Computed values

wurtzite AlN in P63mc; PBE+D3 (remark: the highest polar mode's); TO phonon wavenumber at the Brillouin zone centre: 668 cm⁻¹ [experiment: zone-centre TO phonon 672 cm⁻¹ (wurtzite, single crystal, E1)]
KPb2Cl5 in P2_1/c, No. 14; PBE+D3 (remark: it relaxed far from the starting structure; the highest polar mode's); TO phonon wavenumber at the Brillouin zone centre: 213 cm⁻¹
pyrochlore Y2Ti2O7 in Fd-3m, No. 227; revPBE+D3 (remark: the highest polar mode's); TO phonon wavenumber at the Brillouin zone centre: 530 cm⁻¹
cubic SnTe; r2SCAN0 (remark: negative for an imaginary frequency, so the structure is unstable in this method); TO phonon wavenumber at the Brillouin zone centre: -71.3 cm⁻¹ [experiment: zone-centre TO phonon 3.2 meV, or 25.8 cm⁻¹ (rock salt, 4 K)]
rock-salt SrO in Fm-3m; r2SCAN+D4; TO phonon wavenumber at the Brillouin zone centre: 217 cm⁻¹ [experiment: zone-centre TO phonon 227 cm⁻¹]
cubic SrF2; HSE06; TO phonon wavenumber at the Brillouin zone centre: 206 cm⁻¹ [experiment: zone-centre TO phonon 217 cm⁻¹ (fluorite, infrared-active F1u mode)]
tetragonal BiOI in P4/nmm, No. 129; PBE (remark: the highest polar mode's); TO phonon wavenumber at the Brillouin zone centre: 436 cm⁻¹
ZB InAs; optB86b-vdW; TO phonon wavenumber at the Brillouin zone centre: 205 cm⁻¹ [experiment: zone-centre TO phonon 217 cm⁻¹ (bulk)]
hübnerite (MnWO4); HSEsol (remark: the highest polar mode's); TO phonon wavenumber at the Brillouin zone centre: 885 cm⁻¹
calomel (HgCl); r2SCAN+rVV10 (remark: the highest polar mode's); TO phonon wavenumber at the Brillouin zone centre: 223 cm⁻¹
nantokite (CuCl); r2SCAN (remark: from a repeat of the vibrations alone); TO phonon wavenumber at the Brillouin zone centre: 153 cm⁻¹ [experiment: zone-centre TO phonon 156 cm⁻¹]
wurtzite GaN in P63mc; r2SCAN (remark: the highest polar mode's); TO phonon wavenumber at the Brillouin zone centre: 556 cm⁻¹ [experiment: zone-centre TO phonon 559 cm⁻¹ (wurtzite, E1, bulk)]